Calculations on a ZrHf2C3(10-10) slab (No. 164) (8.6 Å slab) with PET-OMat-S (machine-learned potential) yield a surface energy of 3.6 J/m².
Calculations on the (001) surface of Ca2InN (Cmcm) (12.5 Å film) with vdW-DF-cx (remark: doubtful: it includes the strain energy of another functional's geometry) yield a surface energy of 0.8 J/m².